Computed values

crystal, space group, theory, result
InAl2N3, Cc, r2SCAN meta-GGA, average Bader charge of In 1.51 e; average Bader charge of Al 2.48 e; average Bader charge of N -2.15 e
TaMoRhPt, "Pmmm, orthorhombic", r2SCAN meta-GGA, average Bader charge of Ta 1.35 e; average Bader charge of Mo 0.54 e; average Bader charge of Rh -0.67 e; average Bader charge of Pt -1.22 e
Sr2Zn3Al2, "C2/m, monoclinic", r2SCAN meta-GGA, average Bader charge of Sr 1.26 e; average Bader charge of Zn -0.86 e; average Bader charge of Al 0.03 e
Mn3Ni12Ag, "P4/mmm, tetragonal", r2SCAN meta-GGA, average Bader charge of Mn 0.68 e; average Bader charge of Ni -0.16 e; average Bader charge of Ag -0.18 e